formula, symmetry, functional, bulk resistivity at room temperature [uOhm cm]
RuNiAl2 intermetallic, Cmmm, r²SCAN, 6.8
Ti2Mo intermetallic, C2/m, r²SCAN, 59.8
NbWGe2Si2, Cmmm, r²SCAN, 14.8
tantalum titanium carbide (TaTi3C4), Pm-3m, r²SCAN, 14.2